{"compound": "Cs2TlSbO4", "space_group": "I-4", "method": "r²SCAN + spin-orbit coupling", "valence spin splitting [meV]": 0.00, "conduction spin splitting [meV]": 270}
{"compound": "Rh3InPbS2", "space_group": "R-3m", "method": "r2SCAN", "elastic constant (C11) [GPa]": 194, "elastic constant (C12) [GPa]": 78.2, "elastic constant (C13) [GPa]": 64.0, "elastic constant (C33) [GPa]": 151, "elastic constant (C44) [GPa]": 50.1, "elastic constant (C14) [GPa]": -5.3}
{"compound": "Ca3Pd8Sb", "space_group": "R3m", "method": "r2SCAN", "interband ε2 (3 eV)": 12, "interband ε2 (5 eV)": 5.9}
{"compound": "La5Fe2Cu", "space_group": "I4/mcm", "method": "r2SCAN", "plasma frequency [eV]": 1.93, "rms Fermi velocity [×10⁵ m/s]": 2.13, "resistivity times mean free path [×10⁻¹⁶ Ω m²]": 30.3, "lowest plasma frequency [eV]": 1.86, "highest plasma frequency [eV]": 2.07, "resistivity times mean free path along best axis [×10⁻¹⁶ Ω m²]": 27.8}
{"compound": "Na3LaPu2Se6", "space_group": "C2/m", "method": "r²SCAN+rVV10", "net magnetic moment [μB/atom]": 0.83}
{"compound": "Sc3Te4", "space_group": "R3m", "method": "r²SCAN+rVV10", "colour CIELAB (L*)": 67, "colour CIELAB (a*)": -4, "colour CIELAB (b*)": -3, "colour CIELAB (C*)": 5}
{"compound": "BaSrRu2O8", "space_group": "R-3", "method": "r2SCAN", "mean Bader charge (Ba) [e]": 1.68, "mean Bader charge (Sr) [e]": 1.70, "mean Bader charge (Ru) [e]": 2.06, "mean Bader charge (O) [e]": -0.94}
{"compound": "Sc3RuIn3Si2", "space_group": "P-62m", "method": "r2SCAN", "permittivity at 633 nm (ε1)": 12, "permittivity at 633 nm (ε2)": 17}